| Crystal | Symmetry | System | Functional | Result |
|---|---|---|---|---|
| CaFeC | - | (100) thin film, ca. 12 Å thick, in the ordered crystal's own setting, outermost Ca sites occupied by Sr | PBEsol+DMFT | calculated E_gap 0.00 eV |
| CuGePSe | R3m | - | PBEsol | E_form -0.15 eV per atom |